| Crystal | Symmetry | System | Theory | Remark | Result |
|---|---|---|---|---|---|
| LiBiZr2Se6 | Pmm2 | - | DFT-PBEsol | - | longest Bi–X distance (X = first-shell neighbor) 2.896 Å |
| Cu2BiSbS4 | P21/m | -1.2% uniaxial strain along [010] | DFT-PBE | - | longest Bi–X distance (X = first-shell neighbor) 2.681 Å; mean lateral strain ε$_{lat}$ 0.364 % |
| NaBiO2 | C2/c | +1.5% uniaxial strain along [001] | DFT-PBE | - | longest Bi–X distance (X = first-shell neighbor) 2.408 Å; mean lateral strain ε$_{lat}$ -0.479 % |
| Bi2SbGaTe6 | Cm | +1.5% biaxial strain in the (100) plane | rev-vdW-DF2 | - | longest Bi–X distance (X = first-shell neighbor) 3.304 Å; out-of-plane strain normal to (100) -1.834 % |
| Bi2S3 | Pnma | - | PBE+D3(BJ) | - | longest Bi–X distance (X = first-shell neighbor) 3.227 Å |
| bismuth fluoride | Pnma | -1% biaxial strain in the (001) plane | DFT-PBEsol | - | longest Bi–X distance (X = first-shell neighbor) 2.493 Å; out-of-plane strain normal to (001) 1.478 % |
| Sr2BiTaO6 | Amm2 | -2% biaxial strain in the (010) plane | DFT-PBEsol | - | longest Bi–X distance (X = first-shell neighbor) 2.303 Å; out-of-plane strain normal to (010) 2.005 % |
| rhombohedral BiFeO3 | R3c | at 8 GPa | DFT (r2SCAN) | doubtful | longest Bi–X distance (X = first-shell neighbor) 2.413 Å |
| Li$_{2}$BiSbS$_{4}$ | Pmma | at 1 GPa | DFT-PBE | - | longest Bi–X distance (X = first-shell neighbor) 2.844 Å; volume strain ε$_{V}$ -1.625 % |
| Ge$_{2}$BiSb$_{3}$Te$_{8}$ | Cm | at 1.5 GPa | DFT-PBE | - | longest Bi–X distance (X = first-shell neighbor) 3.283 Å; volume strain ε$_{V}$ -3.835 % |
| Ba8NBi4F | C2/m | +1% uniaxial strain along [001] | DFT (LDA) | - | longest Bi–X distance (X = first-shell neighbor) 3.867 Å; mean lateral strain ε$_{lat}$ -0.205 % |
| Ba$_{2}$ZnAsBi | Ima2 | +0.8% uniaxial strain along [100] | DFT-PBE | - | longest Bi–X distance (X = first-shell neighbor) 2.911 Å; mean lateral strain ε$_{lat}$ -0.144 % |
| Ni$_{3}$Sn$_{2}$Bi$_{2}$ | Cm | -2% biaxial strain in the (010) plane | DFT-PBEsol | - | longest Bi–X distance (X = first-shell neighbor) 2.757 Å; out-of-plane strain normal to (010) 1.963 % |
| AuCo2BiO4 | C2/m | -3% biaxial strain in the (001) plane | DFT-PBEsol | - | longest Bi–X distance (X = first-shell neighbor) 2.281 Å; out-of-plane strain normal to (001) 2.547 % |
| monoclinic GeBiSbTe₄ | C2/m | under biaxial strain of +1% in the (001) plane | DFT-PBE | - | longest Bi–X distance (X = first-shell neighbor) 3.409 Å; out-of-plane strain normal to (001) -0.726 % |
| BiSb$_{3}$Se$_{4}$Te$_{2}$ | Pm | +2.4% biaxial strain in the (001) plane | PBE+D3(BJ) | - | longest Bi–X distance (X = first-shell neighbor) 3.189 Å; out-of-plane strain normal to (001) -2.700 % |
| Ge$_{2}$Bi$_{2}$Te$_{5}$ | Cm | +2.25% uniaxial strain along [100] | DFT (r2SCAN) | - | longest Bi–X distance (X = first-shell neighbor) 3.488 Å |
| BiPd | Cmc2$_{1}$ | +0.5% uniaxial strain along [100] | DFT-PBE | - | longest Bi–X distance (X = first-shell neighbor) 3.304 Å; mean lateral strain ε$_{lat}$ -0.220 % |
| Bi2AuCuS4 | Pm | -1.5% biaxial strain in the (001) plane | DFT-PBEsol | - | longest Bi–X distance (X = first-shell neighbor) 3.425 Å; out-of-plane strain normal to (001) 1.758 % |
| Ba$_{2}$Bi$_{2}$O$_{5}$ | P2$_{1}$/c | +2.4% biaxial strain in the (001) plane | DFT (r2SCAN) | - | longest Bi–X distance (X = first-shell neighbor) 2.425 Å; out-of-plane strain normal to (001) -2.127 % |
| Ni2GaBi | Pmc21 | - | DFT-PBEsol | - | longest Bi–X distance (X = first-shell neighbor) 2.674 Å |
| Pd$_{3}$Bi$_{2}$Se$_{2}$ | C2/m | +3% biaxial strain in the (010) plane | DFT-PBEsol | - | longest Bi–X distance (X = first-shell neighbor) 3.085 Å; out-of-plane strain normal to (010) -2.651 % |
| BiSb$_{3}$Te$_{6}$ | Cm | +1.2% biaxial strain in the (100) plane | PBE+D3(BJ) | - | longest Bi–X distance (X = first-shell neighbor) 3.213 Å; out-of-plane strain normal to (100) -1.312 % |
| Ba$_{2}$BiTaO$_{6}$ | Pmm2 | +3% biaxial strain in the (100) plane | DFT-PBE | - | longest Bi–X distance (X = first-shell neighbor) 2.528 Å; out-of-plane strain normal to (100) -1.195 % |
| perovskite SrBiO$_{3}$ | - | +1.5% biaxial strain in the (001) plane | DFT (r2SCAN) | - | longest Bi–X distance (X = first-shell neighbor) 2.363 Å; out-of-plane strain normal to (001) -1.064 % |
| BiAsSb6Se12 | Pm | +0.5% biaxial strain in the (001) plane | PBE+D3(BJ) | - | longest Bi–X distance (X = first-shell neighbor) 2.974 Å; out-of-plane strain normal to (001) -0.523 % |
| LiBiI$_{4}$ | Imma | -1% biaxial strain in the (001) plane | DFT (r2SCAN) | - | longest Bi–X distance (X = first-shell neighbor) 3.114 Å; out-of-plane strain normal to (001) 0.929 % |
| AgBi2S3Br | P21/m | +1.2% uniaxial strain along [100] | DFT-PBEsol | - | longest Bi–X distance (X = first-shell neighbor) 3.292 Å; mean lateral strain ε$_{lat}$ -0.403 % |
| Bi$_{2}$Sb$_{2}$Se$_{3}$Te$_{3}$ | Cm | +1.5% biaxial strain in the (001) plane | PBE+D3(BJ) | - | longest Bi–X distance (X = first-shell neighbor) 3.207 Å; out-of-plane strain normal to (001) -1.315 % |
| BaSrBi | Imm2 | -2.4% biaxial strain in the (100) plane | DFT-PBE | - | longest Bi–X distance (X = first-shell neighbor) 3.791 Å; out-of-plane strain normal to (100) 1.331 % |
| bismuth(III) phosphate | Cmcm | +0.75% biaxial strain in the (010) plane | DFT-PBEsol | - | longest Bi–X distance (X = first-shell neighbor) 2.669 Å; out-of-plane strain normal to (010) -0.349 % |
| bismuth antimonide | P2$_{1}$/m | -1% uniaxial strain along [001] | DFT-PBE | - | longest Bi–X distance (X = first-shell neighbor) 3.487 Å; mean lateral strain ε$_{lat}$ 0.181 % |